DFT results

compound & symmetry & system & method & remark & result \\
\hline
monoclinic HfO2 & P21/c & S on O's site next to S on O's site, charge -1, spin 1/2, on the O site with 3 Hf at a mean 2.08 Å and the O site with 3 Hf at a mean 2.08 Å, about C1 symmetry, nucleus: Hf with 5 O at 2.08 to 2.38 Å and 2 S at 2.41 to 2.45 Å, with the most spin & DD-PBE0 on HSE06 geometries & - & net unpaired spin inside the atomic Voronoi polyhedron 0.277 electrons \\
MgO & - & magnesium-site gold, spin magnetic moments of 0 and 1 μB in charge states +3 and +2, respectively & HISS & this method missed its lab check & ε(2+/3+) − Ev 1.23 eV; Ec − ε(2+/3+) 6.58 eV \\
ordered Hf₀.₅Zr₀.₅O₂ & Pc, no. 7 & yttrium-tantalum pair (Y_Hf–Ta_Hf), chemically ordered alloy, most stable configuration at every charge state & DD-r²SCAN & not checked against measurements & relaxation volume in charge state 0 3.5 Å³; dE_f/dε for biaxial strain in the (001) plane, tension positive, q = 0 -66 meV/%; strain derivative of the defect formation energy under uniaxial tension along [100], charge state 0 -21 meV/% \\
bare Cu(111) & - & Co atom (bonded to 5 C, and to Cu of the surface; one of 2 alike) of intact adsorbed Co2(CO)8, coverage 1.14 per nm² & r²SCAN+rVV10 & at best metastable, as a reacted form is lower & minimum Co–C bond length 1.76 Å; maximum bond distance r_max(Co–C) 1.98 Å; d(Co–Cu_surf) 2.65 Å; perpendicular height above the outermost heavy atom of the adsorbate-free substrate 2.3 Å \\
HfSiO₄ & I4₁/amd, no. 141 & hafnium-site manganese, charge -1, spin 2, about C2v symmetry, nucleus: O with 1 Si at 1.60 Å and 1 Hf at 2.01 Å, 2.58 Å from the atom with the most spin, mean of 2 alike & HSE & - & ¹⁷O Fermi contact term -3.42 MHz; ¹⁷O anisotropic hfi parameter (A∥ − a)/2 -1.36 MHz; eQV_zz/h at the ¹⁷O nucleus -3.42 MHz; η_EFG 0.00; net unpaired spin inside the atomic Voronoi polyhedron 0.022 electrons; net s-electron spin within the atom's projector augmented-wave sphere 0.002 electrons \\
RhAl & Pm-3m & W on Rh's site & optB86b-vdW on r²SCAN geometries & not checked against measurements & defect formation energy of dissolved W, chemical potentials fixed by bulk W and bulk Rh 2.92 eV \\
amorphous In-Ga-O with In:Ga = 3:1 & - & In atom (neighbours O at 2.01, 2.18, 2.19, 2.31 and 2.34 Å; H at 1.86 Å; nearest metal In at 3.12 Å; 1.86 Å from the defect) at an O vacancy holding one H (charge +1; as H on metal; the missing O was bonded to 3 In and 1 Ga; nearest metals In at 2.0 Å, In at 2.1 Å, Ga at 2.1 Å, In at 2.7 Å and Ga at 3.7 Å) & r²SCAN & such values missed their lab check, which had only other elements; a learned potential made the glass & QCC C_Q for In-115 -279 MHz; quadrupolar asymmetry 0.66 \\
lone Co adatom on the Bi-alloyed Mo(110) surface, with Bi in 25% of top-layer sites & - & - & transition-state theory on RPBE with r²SCAN+rVV10's prefactor & not checked against measurements; the adatom is metastable, as it's lower once it enters or rearranges the surface; functionals disagree on its spin; the added element's arrangement is assumed & site-to-site jump frequency per path along the easiest direction at 25 °C 2.2e-06 s⁻¹; site-to-site jump frequency per path along the easiest direction at 100 °C 0.011 s⁻¹; site-to-site jump frequency per path along the easiest direction at 250 °C 170 s⁻¹; site-to-site jump frequency per path along the easiest direction at 400 °C 37000 s⁻¹ \\
interstitial H in a non-crystalline In-W-Zn mixed oxide (In:W:Zn = 3:1:2 by moles of metal) & - & sample #3, 155 atoms & HSE06 + transition-state theory with r²SCAN prefactors & a learned potential made the glass; the activation energy is too high, to judge by measurements on In-Ga-Zn oxides & log D (base 10, D in cm²/s) at 100 °C with EF pinned at the CBM and trapping in the -1 charge state -18.3; log D (base 10, D in cm²/s) at 200 °C with EF pinned at the CBM and trapping in the -1 charge state -14.6; log D (base 10, D in cm²/s) at 300 °C with EF pinned at the CBM and trapping in the -1 charge state -12.3; log D (base 10, D in cm²/s) at 400 °C with EF pinned at the CBM and trapping in the -1 charge state -10.7 \\
(101)-oriented alpha-cristobalite SiO₂ with 4.9 Q3 Si-OH surface sites per nm² & - & band of the C-H stretch of CH bonded to two C and Hf (5 modes per cell) at the reacting site before the step O-Hf(C5H5)(OH)2* + H2O → O-Hf(OH)3* + CpH (earlier: HfCp(NMe2)3 binds at O-H and loses NMe2 as HNMe2, then H2O replaces the grafted group's NMe2 with OH, releasing HNMe2 (twice)), simulation cell of 1.6 nm² & rev-vdW-DF2 & - & mean length of the bonds involved in the stretch 1.090 Å \\
dimerized Si(100) slab (2×1 reconstruction, one terminal H per dimer atom) & - & band of the bend of SiH bonded to three Si (10 modes per cell) at the reacting site before the step Si-H* + Hf(MeCp)2Me(OMe) → Si-Hf(MeCp)2(OMe)* + CH4, simulation cell of 1.2 nm² & r²SCAN+rVV10 & - & position of the band's lowest-lying mode in the harmonic approximation 599 cm^-1; maximum harmonic wavenumber among the band's modes 635 cm^-1 \\
adsorbate-free Ta(100) & - & recoil ejection of Ta from the surface, outermost Ta pushed directly away from the surface along its normal, 9 Ta-Ta bonds holding it, 0.87 nm² cell at 0 K & r²SCAN & this method missed its lab check on differences between elements' cohesive energies & neutral Ta removal energy at frozen geometry 8.95 eV \\
amorphous In-Zn-O with In:Zn = 5:1 & - & In atom (bonded to 5 O; 3.79 Å from the defect) at an O vacancy holding one H (charge -1; as H on metal; the missing O was bonded to 4 In; nearest metals In at 2.0 Å, In at 2.2 Å, In at 2.3 Å, In at 2.4 Å and Zn at 3.3 Å) & HSE06 on r²SCAN geometries & such values missed their lab check, which had only other elements; a learned potential made the glass; it may ionize in a larger cell; metals trap two of the electrons, and in HSE06 such forms are almost never as stable as charge +1 & QCC C_Q for In-115 -124 MHz \\
scission of the Si-O bond of Si(OH)₃-OSi(CH₃)₃ by water with the help of H₃PO₄ in aqueous medium, with Si(OH)₃-OSi(CH₃)₃ a cluster model of a silylated oxide or low-k film & - & with 3 extra explicit water molecules and 1 M etchant, via an associative route & ωB97M-V/SMD//B3LYP-D4 & this method missed its lab check & ΔG‡ component at 25 °C from the electronic energy in vacuum -22.9 kJ/mol; implicit solvation contribution to the free energy barrier at 25 °C 51.0 kJ/mol; ZPE contribution to ΔG‡ at 25 °C -2.5 kJ/mol; thermal enthalpy contribution to the Gibbs free energy of activation at 25 °C -0.8 kJ/mol; ΔG‡ − ΔH‡ at 25 °C (entropic term, −TΔS‡) 57.4 kJ/mol \\
adsorbate-free Rh(111) surface & - & ordered monolayer of the amine C18H39N (R-NH2 → RNH2*, R = octadecyl) & r²SCAN+rVV10 on rev-vdW-DF2 geometries & this kind of calculation missed its lab check & surface density that minimises the energy per adsorbed molecule (4.02, 4.6 and 5.36 compared) 4.02 molecules/nm² \\
sublimation Zn2(C6H14O2PSe2)4(s) → Zn2(C6H14O2PSe2)4(g) (C6H14O2PSe2 has SMILES CC(C)OP(=[Se])([Se-])OC(C)C) & - & C2/c phase, molecular solid, 2 formula units in each primitive cell & rev-vdW-DF2 & this method missed its lab check on differences between like compounds; this functional's sublimation energies depend on the pseudopotentials & sublimation energy at 0 K without ZPE 233.4 kJ/mol; enthalpy of sublimation at 298 K, estimated as the static sublimation energy minus 2RT 228.5 kJ/mol; static sublimation energy without molecular relaxation 246.6 kJ/mol; energy change upon gas-phase geometry optimization of a molecule extracted from the crystal -13.2 kJ/mol \\